Formula	Symmetry	Case	Functional	Remark	Surface formation energy [J/m^2]	lab value
(010)-oriented orthorhombic Zr₃Hf₂C₂N₃ surface	Immm	6.8 Å film	PBEsol	-	1.72	-
tetragonal yttrium scandium indium nitride (YScInN₃)	I4mm	(110) slab, 4.7 Å film	r2SCAN	-	1.02	-
(001)-oriented rutile vanadium dioxide surface	P4₂/mnm	4.3 Å film	LDA	doubtful: it includes the strain energy of another functional's geometry	1.88	-
(110)-oriented zinc-blende hafnium carbide surface	-	7.1 Å film	r2SCAN	doubtful: it includes the strain energy of another functional's geometry	2.17	HfC (phase not stated): mean surface energy = 1.825 J/m² (1773 K, multiphase equilibrium)
cubic NiCuAl intermetallic	F4̄3m	(110) slab, 3.9 Å film	PET-OMat-S (machine-learned potential)	-	1.28	-
GaAlP2	R3m	(11-20) surface, 7.8 Å film	LAK	doubtful: it includes the strain energy of another functional's geometry	1.00	-
(110)-oriented rock-salt potassium fluoride surface	-	9.4 Å film	r2SCAN	doubtful: it includes the strain energy of another functional's geometry	0.48	-
WTaO4	P-421m	(100) surface, 5.0 Å film	PBE	-	1.33	-
In3AsSb2	Imm2	(100) surface, 9.2 Å film	PBEsol+D3	doubtful: it includes the strain energy of another functional's geometry	0.60	-
rhombohedral ZnSiN₂ (zinc silicon nitride)	R3m	(112̄0) slab, 6.1 Å film	PET-OMAD-S (machine-learned potential)	-	1.23	-
rhombohedral CdAl intermetallic	R3̄m	(101̄0) slab, 5.1 Å film	PBEsol+D3(BJ)	doubtful: it includes the strain energy of another functional's geometry	0.97	-
(111)-oriented cubic barium chloride surface	-	4.3 Å film	PET-MAD-S 1.6 (machine-learned potential)	-	0.24	-
ZrTiN2	Pmmn	(100) surface, 9.3 Å film	PET-OMat-S (machine-learned potential)	-	2.09	-
(101̄0)-oriented wurtzite zinc oxide surface	P6₃mc	14.2 Å film	PBEsol	-	1.26	-
YCu	Pm-3m	(110) surface, 14.8 Å film	MACE-MPA-0 (machine-learned potential)	-	0.96	-
(110)-oriented B2 AgMg surface	Pm3̄m	11.6 Å film	PET-MAD-S 1.6 (machine-learned potential)	-	0.98	-
(112̄0)-oriented trigonal C₂Si surface	P3m1	5.9 Å film	r2SCAN	-	1.58	-
trigonal ZnSnN₂ (zinc tin nitride)	P3m1	(112̄0) slab, 5.1 Å film	PBEsol	-	1.38	-
Sr4MgZnN4	Cmmm	(100) surface, 5.4 Å film	PBEsol	-	0.51	-
rhombohedral indium gallium aluminum arsenide (In₂Ga₂AlAs₅)	R3m	(112̄0) slab, 4.1 Å film	AM05	doubtful: it includes the strain energy of another functional's geometry	0.46	-
(110)-oriented rock-salt tin monoselenide surface	-	18.9 Å film	PBEsol	-	0.43	-
(010)-oriented orthorhombic ordered Sr₀.₅Ca₀.₅H₂ surface	Pmc2₁	6.9 Å film	PET-MAD-S 1.6 (machine-learned potential)	-	0.67	-
(100)-oriented tetragonal Hf₄CP₄ surface	I4/mmm	4.5 Å film	PET-OMat-S+D3(BJ) (machine-learned potential)	-	0.97	-
tetragonal TaRuNiAl intermetallic	P4mm	(110) slab, 4.3 Å film	SevenNet-0 (machine-learned potential)	-	1.66	-
tetragonal Bi₂O₂Te (bismuth oxytelluride)	I4/mmm	(101) slab, 3.8 Å film	PBEsol	doubtful: it includes the strain energy of another functional's geometry	0.44	-
(101̄0)-oriented trigonal Nb₂Ta₂BC surface	P3̄m1	8.1 Å film	rev-vdW-DF2	doubtful: it includes the strain energy of another functional's geometry	3.45	-
(110)-oriented zinc-blende aluminum phosphide surface	F4̄3m	9.7 Å film	WC	doubtful: it includes the strain energy of another functional's geometry	0.99	-
ZrTiW2N2	Amm2	(010) surface, 7.0 Å film	PBE	doubtful: the cell's symmetry or starting geometry may have kept it from a lower structure	2.42	-
α-quartz GeO2	P3221	(0001) surface, 7.7 Å film	optB88-vdW	-	1.20	-
(101̄0)-oriented cinnabar mercury telluride surface	P3₁21	13.7 Å film	PBEsol+D3(BJ)	doubtful: it includes the strain energy of another functional's geometry	0.57	-
(110)-oriented zinc-blende cadmium telluride surface	-	11.3 Å film	r2SCAN	-	0.27	-
Ca2SnO4	Pbam	(010) surface, 14.5 Å film	PET-MAD-S 1.6 (machine-learned potential)	-	1.46	-